| Compound | Case | Theory | Remark | Result |
|---|---|---|---|---|
| free-standing (011) slab of polar orthorhombic (Pca21) HfO2 with 8 cation layers | polar along c, each face carrying 1 HF per 37 Å² surface cell | r2SCAN+rVV10 | not checked against measurements; it may have no barrier to the lower form; sensitive to the arrangement of H; only metastable; the k-mesh can miss a band edge | ionisation energy E_I on the P+ side 6.21 eV; ionization energy (IE) at the face with negative polarization charge 8.47 eV; electron affinity of the positive polar surface 2.89 eV; EA of the negatively polarized surface 5.15 eV; calculated band gap (counting any surface states) 3.32 eV |
| a free-standing (011) film of 8 cation layers cut from monoclinic (P21/c) ZrO2 | with 1 H2O taken up on each face per 38 Å² cell | r2SCAN+rVV10 | not checked against measurements; sensitive to the arrangement of H; the k-mesh can miss a band edge | ionisation energy I (mean of top and bottom faces) 6.18 eV; χ (mean of both faces) 1.90 eV; calculated band gap (counting any surface states) 4.28 eV |
| substrate-free film of 3 cation layers cut parallel to (0001) from a wurtzite-type AlN crystal (P63mc) | (2×2) surface cell, OH⁻ on the positive face and H⁺ on the negative face, 3 of each added per 33 Å² | one-shot HSE06 on r2SCAN+rVV10 orbitals and geometries | not checked against measurements; sensitive to the arrangement of H; the k-mesh can miss a band edge | ionisation energy E_I on the P+ side 5.73 eV; ionization energy (IE) at the face with negative polarization charge 4.89 eV; electron affinity of the positive polar surface 1.73 eV; EA of the negatively polarized surface 0.89 eV; calculated band gap (counting any surface states) 4.00 eV |
| a free-standing (110) film of 8 cation layers cut from rutile (P42/mnm) TiO2 | bare | r2SCAN+rVV10 | not checked against measurements; the k-mesh can miss a band edge | ionisation energy I (mean of top and bottom faces) 7.58 eV; χ (mean of both faces) 5.28 eV; calculated band gap (counting any surface states) 2.30 eV |
| a free-standing (001) film of 6 cation layers cut from monoclinic (P21/c) HfO2 | 2×1 cell, bare, doped with 1 Si for Hf per 53 Å² cell, dopants in the outermost cation layer | one-shot HSE06 on r2SCAN+rVV10 orbitals and geometries | not checked against measurements; includes a lasting rearrangement of the host; the k-mesh can miss a band edge | E_vac − E_VBM at the surface closest to the dopants 8.51 eV; ionization energy at the surface far from the dopants 7.67 eV; EA (surface nearest the dopants) 3.63 eV; electron affinity of the far surface 2.78 eV; calculated band gap (counting any surface states) 4.89 eV |
| unsupported 16-cation-layer Hf0.5Zr0.5O2 (100) slab cleaved from the tetragonal P42/nmc phase | indices defined for lattice constants 3.6, 3.6, 5.2 Å, hafnium and zirconium occupying alternate planes, nothing adsorbed | r2SCAN+rVV10 | the same calculation in HSE06 missed its lab check; the k-mesh can miss a band edge | average bulk-referenced IP of the two surfaces 6.20 eV |
| isolated slab with 6 metal-atom layers built from bulk P21/c HfO2 in the (-111) orientation | Ba-doped in the top cation layer, 1 Ba on Hf sites and 1 oxygen vacancy per 44 Å², unpassivated | r2SCAN+rVV10 | not checked against measurements; the k-mesh can miss a band edge | E_vac − E_VBM at the surface closest to the dopants 4.93 eV; ionization energy at the surface far from the dopants 6.85 eV; EA (surface nearest the dopants) 0.80 eV; electron affinity of the far surface 2.71 eV; calculated band gap (counting any surface states) 4.13 eV |
| substrate-free film of 6 cation layers cut parallel to (10-10) from a wurtzite-type ZnO crystal (P63mc) | 2×1 cell, with 2 × (O replaced by 2 F) on each face per 34 Å² cell | r2SCAN+rVV10 | the same calculation in HSE06 missed its lab check; the k-mesh can miss a band edge | average bulk-referenced IP of the two surfaces 7.95 eV |
| free-standing fluorite (Fm-3m) CeO2(111) slab with 8 cation layers | pristine surface | r2SCAN+rVV10 | the same calculation in HSE06 missed its lab check; the k-mesh can miss a band edge | average bulk-referenced IP of the two surfaces 6.68 eV |
| isolated Al2O3(100) slab of 6 cation layers built from the θ phase (C2/m) | Miller indices referred to a 11.8 × 2.9 × 5.6 Å cell, 2×1 surface cell, 5 H2O adsorbed per 33 Å² cell on each surface | r2SCAN+rVV10 | not checked against measurements; some molecules are loosely bound and turn easily; sensitive to the arrangement of H; the k-mesh can miss a band edge | ionisation energy I measured to the upper of the slab's two vacuum levels 4.82 eV; IE (lower-E_vac face) 4.79 eV; EA (higher-vacuum-level surface) 0.67 eV; EA (lower-vacuum-level face) 0.64 eV; calculated band gap (counting any surface states) 4.15 eV |
| free-standing (001) slab of polar orthorhombic (Pca21) Hf0.5Zr0.5O2 with 6 cation layers | polar axis c, Hf and Zr in alternate planes, 1×2 cell, with 2 × (OH⁻ added on the positive face and H⁺ added on the negative face), doped with 2 La for Hf and 1 O vacancy per 53 Å² cell, dopants in the outermost cation layer at the polarization's positive face | r2SCAN+rVV10 | not checked against measurements; includes a lasting rearrangement of the host; sensitive to the arrangement of H; the k-mesh can miss a band edge | ionisation energy E_I on the P+ side 6.05 eV; ionization energy (IE) at the face with negative polarization charge 5.43 eV; electron affinity of the positive polar surface 2.30 eV; EA of the negatively polarized surface 1.68 eV; calculated band gap (counting any surface states) 3.75 eV |
| a free-standing (001) film of 6 cation layers cut from β (C2/m) Ga2O3 | indexed on a 12.2 × 3.0 × 5.8 Å cell, 2×1 cell, with 2 NH3 taken up on each face per 37 Å² cell | r2SCAN+rVV10 | the same calculation in HSE06 missed its lab check; sensitive to the arrangement of H; the k-mesh can miss a band edge | bulk-referenced IP of the surface with the higher vacuum energy 6.53 eV; ionisation energy I from bulk E_v at the face with lower E_vac 6.10 eV |
| free-standing rock-salt (Fm-3m) MgO(100) slab with 9 cation layers | pristine surface | r2SCAN+rVV10 | the same calculation in HSE06 missed its lab check; the k-mesh can miss a band edge | average bulk-referenced IP of the two surfaces 5.47 eV |
| free-standing (100) slab of polar orthorhombic (Pca21) Hf0.5Zr0.5O2 with 6 cation layers | polar axis c, Hf and Zr in alternate planes, 1×2 cell, bare, doped with 1 Sr for Hf and 1 O vacancy per 51 Å² cell, dopants in the outermost cation layer at the face with the lower vacuum level before doping | r2SCAN+rVV10 | not checked against measurements; the k-mesh can miss a band edge | ionisation energy (face with the higher vacuum level before doping) 7.59 eV; ionisation energy (face with the lower vacuum level before doping) 6.21 eV; electron affinity (face with the higher vacuum level before doping) 3.64 eV; electron affinity (face with the lower vacuum level before doping) 2.27 eV; calculated band gap (counting any surface states) 3.95 eV |